Simulation summary

Compound & Space group & Theory & Remark & Enthalpy of mixing ΔH$_{mix}$ from the C2/m end members Lu$_{4}$N$_{2}$S$_{2}$Se and Lu$_{4}$N$_{2}$Te$_{2}$Se [meV atom⁻¹] \\
\hline
monoclinic Lu₄N₂TeSSe & Cm, #8 & HSE06 hybrid DFT & doubtful: it includes the strain energy of another functional's geometry & 23.37 \\